[PBEsol0] anhydrite (CaSO4) [Cmcm], (001) surface, 10.5 Å film: calculated energy gap = 7.97 eV
[r²SCAN] ordered PdSi0.75Ge0.25 [R3]: calculated energy gap = 0.00 eV